Calculated properties

[r2SCAN meta-GGA] L12 Ni3Sn (space group No. 221), -1.2% uniaxial strain along [001]: density = 9.765 g cm⁻³, average nearest-neighbor distance ⟨dNN⟩ = 2.600 Å, min. Sn–1NN distance = 2.600 Å, longest Sn bond length in the first coordination shell = 2.622 Å, average strain perpendicular to the loading direction = 0.431 %
[r2SCAN meta-GGA] Sr2Y2CuAgO8 (space group No. 38): density = 5.886 g cm⁻³, average nearest-neighbor distance ⟨dNN⟩ = 2.059 Å, cell parameter a = 5.449 Å, cell parameter along the b axis = 5.460 Å, unit cell dimension c = 12.37 Å
[HSE06 hybrid DFT] CdPbO3 (space group No. 148): density = 8.717 g cm⁻³, average nearest-neighbor distance ⟨dNN⟩ = 2.158 Å, cell parameter a = 5.659 Å, unit cell dimension c = 15.15 Å, mean distance d_avg of the 6 nearest atoms from the Pb site = 2.182 Å
[r2SCAN meta-GGA] NaLaZr2O6 (space group No. 123): density = 5.246 g cm⁻³, average nearest-neighbor distance ⟨dNN⟩ = 2.216 Å, cell parameter a = 4.088 Å, unit cell dimension c = 8.339 Å, mean distance d_avg of the 6 nearest atoms from the Zr site = 2.073 Å
[r²SCAN+rVV10] MoS2 (space group C2/m): density = 4.905 g cm⁻³, average nearest-neighbor distance ⟨dNN⟩ = 2.407 Å, cell parameter a = 12.78 Å, cell parameter along the b axis = 3.223 Å, unit cell dimension c = 5.719 Å, β angle of the conventional unit cell = 113.1 °; vs experiment: MoS2 (molybdenite, P63/mmc): density 4.92 g/cm³
[r2SCAN meta-GGA] Mn2Ti3AlS8 (space group R-3m): density = 3.327 g cm⁻³, average nearest-neighbor distance ⟨dNN⟩ = 2.399 Å, cell parameter a = 7.187 Å, unit cell dimension c = 17.97 Å, mean distance d_avg of the 6 nearest atoms from the Ti site = 2.486 Å
[r2SCAN meta-GGA] KH2PO3Se (space group Cm): density = 2.783 g cm⁻³, average nearest-neighbor distance ⟨dNN⟩ = 1.525 Å, cell parameter a = 6.539 Å, cell parameter along the b axis = 6.362 Å, unit cell dimension c = 6.054 Å, β angle of the conventional unit cell = 109.4 °
[DFT (PBEsol)] CoAg4Al3 (space group No. 160), spins alternating (0001) planes: density = 7.790 g cm⁻³, average nearest-neighbor distance ⟨dNN⟩ = 2.651 Å
[HSE06 hybrid DFT] CaPb2S3 (space group No. 139): density = 5.960 g cm⁻³, average nearest-neighbor distance ⟨dNN⟩ = 2.871 Å, cell parameter a = 4.166 Å, unit cell dimension c = 17.68 Å, mean distance d_avg of the 6 nearest atoms from the Pb site = 2.966 Å
[r2SCAN meta-GGA] NiAu3InBi (space group P3m1): density = 13.42 g cm⁻³, average nearest-neighbor distance ⟨dNN⟩ = 2.723 Å, cell parameter a = 4.437 Å, unit cell dimension c = 7.065 Å, mean distance d_avg of the 10 nearest atoms from the Au site = 2.989 Å
[r2SCAN meta-GGA] WCrOs (space group Imma): density = 16.83 g cm⁻³, average nearest-neighbor distance ⟨dNN⟩ = 2.537 Å, cell parameter a = 4.777 Å, cell parameter along the b axis = 5.154 Å, unit cell dimension c = 6.828 Å, mean distance d_avg of the 6 nearest atoms from the Os site = 2.492 Å
[r2SCAN meta-GGA] HfPd9Si2 (space group P4/mmm): density = 11.20 g cm⁻³, average nearest-neighbor distance ⟨dNN⟩ = 2.719 Å, cell parameter a = 3.903 Å, unit cell dimension c = 11.60 Å, mean distance d_avg of the 12 nearest atoms from the Si site = 2.731 Å